DFT results

hybrid DFT (HSE06) run on interstitial H near the interface of amorphous SiO2 on amorphous InGaZnO4, 0.3 Å into the amorphous SiO2 from interface 2, bonded to 1 O at charge +1, bonded to 1 In + 1 Zn at charge -1 (remark: one site in one model; one charge is only metastable; the H stays a proton, with its electrons on the stack's own atoms; a charge may be bound only by the small cell; this method missed its lab check) finished: thermodynamic charge-state transition energy (0/-1) measured from the valence band top of amorphous InGaZnO4 = 3.36 eV, trap level (0/-1) below EC of a-InGaZnO4 = -0.74 eV, thermodynamic charge-state transition energy (0/-1) measured from the valence band top of amorphous SiO2 = 4.50 eV, trap level (0/-1) below EC of a-SiO2 = 2.97 eV
DFT (r2SCAN) run on oxygen vacancy near the a-Al2O3/a-InGaZnO4 interface, 2.0 angstroms inside the Al2O3 (amorphous) from interface 1 (remark: one site in one model; one charge is only metastable; the same calculation in HSE06 missed its lab check) finished: thermodynamic charge-state transition energy (+1/0) measured from the valence band top of amorphous InGaZnO4 = 1.56 eV